First-principles data

compound & system & theory & remark & (-1/-2) charge transition level above the a-HfO2 VBM [eV] & thermodynamic transition level (-1/-2), energy below the conduction band minimum of amorphous HfO2 [eV] & (-1/-2) charge transition level above the a-SiO2 VBM [eV] & thermodynamic transition level (-1/-2), energy below the conduction band minimum of amorphous SiO2 [eV] \\
\hline
regular Si atom (as a self-trapping site) near the interface of amorphous HfO2 on amorphous SiO2 & 2.2 Å into the amorphous SiO2 from interface 1, at a site bonded to 4 O & HSE & one site in one model; a metastable level; this method missed its lab check & 5.30 & 0.25 & 6.11 & 1.36 \\